DFT results

Crystal  Space group  Method  Result
RuSc2N  I4mm, tetragonal  DFT (r2SCAN)  density 6.04 g/cm³; energy relative to the most stable decomposition products 92 meV atom⁻¹; cohesive energy (E_coh) 6.06 eV per atom; density of states at the Fermi level 0.60 per eV per atom
TaLi4H9  R3, rhombohedral  DFT (r2SCAN)  density 3.02 g/cm³; energy relative to the most stable decomposition products -29 meV atom⁻¹; cohesive energy (E_coh) 2.87 eV per atom
Ag2GeTe3  Cc, monoclinic  r2SCAN+rVV10  density 6.09 g/cm³; energy relative to the most stable decomposition products 13 meV atom⁻¹; cohesive energy (E_coh) 3.04 eV per atom
Sc14LiNa6As7S14  P-3, trigonal  r2SCAN+rVV10  density 3.47 g/cm³; energy relative to the most stable decomposition products 16 meV atom⁻¹; cohesive energy (E_coh) 5.02 eV per atom
MoCu2O4  I4_1/a, tetragonal  r2SCAN+U  density 3.80 g/cm³; energy relative to the most stable decomposition products 127 meV atom⁻¹
Al4AuPt  P4/mmm, tetragonal  DFT (r2SCAN)  density 7.86 g/cm³; energy relative to the most stable decomposition products -5 meV atom⁻¹; cohesive energy (E_coh) 4.64 eV per atom; density of states at the Fermi level 0.32 per eV per atom
GaGeSe  R-3m, rhombohedral  r2SCAN+D4  density 5.08 g/cm³; energy relative to the most stable decomposition products 8 meV atom⁻¹
Bi6Sb3As  R3m, rhombohedral  HSE06+D3  density 9.25 g/cm³
ScBr2Cl  Immm, orthorhombic  r2SCAN+rVV10  density 3.57 g/cm³; energy relative to the most stable decomposition products 43 meV atom⁻¹; cohesive energy (E_coh) 4.22 eV per atom
Cu3Cs7As2  P-3m1, trigonal  DFT (r2SCAN)  density 2.78 g/cm³; energy relative to the most stable decomposition products 83 meV atom⁻¹; cohesive energy (E_coh) 2.05 eV per atom; density of states at the Fermi level 0.33 per eV per atom
Sb2Se5  P21  r2SCAN+rVV10  density 5.25 g/cm³; energy relative to the most stable decomposition products 55 meV atom⁻¹; cohesive energy (E_coh) 2.88 eV per atom
CaB2C14  Cmmm, orthorhombic  DFT (r2SCAN)  density 1.93 g/cm³; energy relative to the most stable decomposition products 27 meV atom⁻¹; cohesive energy (E_coh) 7.23 eV per atom; density of states at the Fermi level 0.00 per eV per atom
Ga2RbCsO4  Pbca, orthorhombic  r2SCAN+rVV10  density 5.21 g/cm³; energy relative to the most stable decomposition products 2 meV atom⁻¹; cohesive energy (E_coh) 4.41 eV per atom
CaMg2C3O9  Cc, monoclinic  DFT (r2SCAN)  density 2.83 g/cm³; energy relative to the most stable decomposition products 42 meV atom⁻¹; cohesive energy (E_coh) 5.84 eV per atom
VHfN3  P6_3/mmc, hexagonal  DFT (r2SCAN)  density 8.02 g/cm³; energy relative to the most stable decomposition products 254 meV atom⁻¹; cohesive energy (E_coh) 6.24 eV per atom; density of states at the Fermi level 0.28 per eV per atom
bismuth oxysulfide  Pnnm, orthorhombic  DFT (r2SCAN)  density 8.87 g/cm³; energy relative to the most stable decomposition products -29 meV atom⁻¹; cohesive energy (E_coh) 3.68 eV per atom